DFT results

hybrid DFT (HSE06) gives N on O's site next to Sc on Hf's site in HfO2 (Pca21) (charge +1, spin 1/2, on the O site with 3 Hf at a mean 2.10 Å, about C1 symmetry) (remark: the electron may be partly the host's own) a sum of Hf atomic spin populations of 0.01 electrons, a sum of N atomic spin populations of 0.78 electrons, a sum of O atomic spin populations of 0.21 electrons and a sum of Sc atomic spin populations of 0.00 electrons.